First-principles data

formula	system	theory	remark	result
slab model of the orthorhombic Pca21 HfO2 (110) surface (free-standing, 8 cation layers)	polar c axis, coverage of 5 H2O per 36 Å² on each face	r2SCAN+rVV10	not checked against measurements; some molecules are loosely bound and turn easily; sensitive to the arrangement of H	mean bond length of OH bound to 3 cations (at the face with the lower vacuum level) 2.23 Å; mean Bader charge of OH bound to 3 cations (at the face with the lower vacuum level) -0.68 e; mean Bader charge of H2O bound to no cations (at the face with the lower vacuum level) -0.01 e; mean bond length of H2O bound to 1 cation (at the face with the lower vacuum level) 2.19 Å; mean Bader charge of H2O bound to 1 cation (at the face with the lower vacuum level) -0.01 e
freestanding (111)-oriented cubic fluorite CeO2 (Fm-3m) film 5 cation layers thick	51 Å² surface cell, 5 H2O added to each of the top and bottom faces	r2SCAN+rVV10	not checked against measurements	mean bond length of OH bound to 3 cations (at the surface) 2.53 Å; mean Bader charge of OH bound to 3 cations (at the surface) -0.68 e; mean Bader charge of H2O bound to no cations (at the surface) -0.03 e; mean bond length of H2O bound to 1 cation (at the surface) 2.66 Å; mean Bader charge of H2O bound to 1 cation (at the surface) -0.01 e